DFT results

[DFT-PBEsol] CoLiNaS2 [Cm]: K0 = 45 GPa
[PET-OMAD-S (machine-learned potential)] Sc2Zr6AsP3 [Amm2]: K0 = 123 GPa
[DFT-PBEsol] WMn2GaB4 [Pmmm]: K0 = 247 GPa
[DFT-PBEsol] Al2WNb3C2 [P3m1]: K0 = 192 GPa
[PET-OMat-S (machine-learned potential)] PdSrTe [I41md]: K0 = 50 GPa
[DFT-HSE06] Ga2Ir2La [I4/mmm]: K0 = 126 GPa
[DFT (LDA)] NbS [Fm-3m]: K0 = 194 GPa
[PET-OMat-S (machine-learned potential)] La5P4S [Immm]: K0 = 72 GPa
[PET-OMat-S (machine-learned potential)] CsRbIrCl4Br2 [I-4m2]: K0 = 10 GPa
[DFT-r2SCAN] HgCs [P-1]: K0 = 7 GPa
[PET-OMAD-S (machine-learned potential)] TlHg2LiTe4 [P1]: K0 = 29 GPa
[MACE-MPA-0 (machine-learned potential)] FeCu2Zn [P4/mmm]: K0 = 117 GPa
[DFT-HSE06] ZnKRbS [F-43m]: K0 = 18 GPa
[SevenNet-l3i5 (machine-learned potential)] Sn7Ge7Si2 [P3m1]: K0 = 52 GPa
[MACE-MPA-0 (machine-learned potential)] IrRu5W2 [Amm2]: K0 = 370 GPa
[PET-OMat-S (machine-learned potential)] Hf2Cu2GeSiSb2 [P-4m2]: K0 = 104 GPa
[PET-OMat-S (machine-learned potential)] Be4FeSi [F-43m]: K0 = 167 GPa
[vdW-DF2] Ta2Mg2O7 [Fd-3m]: K0 = 133 GPa
[EAM (force field)] CoAg6 [R-3]: K0 = 115 GPa
[DFT-PBEsol] GaV2S4 [I41/amd]: K0 = 96 GPa
[SevenNet-0+D3(BJ) (machine-learned potential)] Zn2Hg3Mg2Te7 [R3m]: K0 = 41 GPa
[rVV10] TaCl3Br [C2/m]: K0 = 21 GPa
[DFT-r2SCAN] VZr2Hf3N6 [P3m1]: K0 = 270 GPa
[PET-OMat-S (machine-learned potential)] Co6FeMn [Cmmm]: K0 = 63 GPa
[DFT-PBEsol] CuNb3 [Cmmm], at the lattice parameters of V3Cu: K0 = 442 GPa
[MACE-MPA-0 (machine-learned potential)] Ta4VMo [Amm2]: K0 = 218 GPa
[DFT-r2SCAN] Pd3P2O8 [P-1]: K0 = 55 GPa
[SevenNet-0 (machine-learned potential)] Nb6Ti2C4AsP3 [Cm]: K0 = 190 GPa
[DFT-r2SCAN] CoAl7MoTa2 [Cm]: K0 = 153 GPa
[PET-OMat-S (machine-learned potential)] In8P3Sb5 [Cm], 54% unlike-species pairs, Cm ordering: K0 = 43 GPa
[DFT-PBEsol] AlCuCoRu [P4mm]: K0 = 203 GPa
[DFT-r2SCAN] In4AgCuNi6 [I4/mmm], at the lattice parameters of Ni6CuAgAl4: K0 = 314 GPa